Simulation summary

Stillinger-Weber (force field) run on Hg5S2Se2Te (I-4m2) (remark: without LO-TO splitting) finished: highest Γ-point phonon frequency = 339 cm^-1
r²SCAN run on SnSi4Ge5 (I-4m2) (remark: without LO-TO splitting) finished: highest Γ-point phonon frequency = 402 cm^-1